First-principles data

DD-PBE0 on HSE06 geometries run on zinc-blende SiGe (F-43m), P on Ge's site next to a vacancy of Si, an ordered alloy, charge -2, spin 1/2, about Cs symmetry, nucleus: Si with 4 Ge at 2.40 Å, 6.24 Å from the atom with the most spin, mean of 2 alike (remark: the isotropic part lacks core polarization) finished: isotropic ²⁹Si hyperfine coupling a = -7.45 MHz, axial ²⁹Si hyperfine coupling b (A∥ = a + 2b) = -1.01 MHz
PBEsol on HSE06 geometries run on c-silicon, pair made of a substitutional Pt dopant and a substitutional As dopant, charge 0, spin 1/2, about Cs symmetry, nucleus: Si with 4 Si at 2.35 to 2.36 Å, 3.85 Å from the atom with the most spin, mean of 2 alike (remark: the isotropic part lacks core polarization) finished: isotropic ²⁹Si hyperfine coupling a = -25.2 MHz, axial ²⁹Si hyperfine coupling b (A∥ = a + 2b) = -2.75 MHz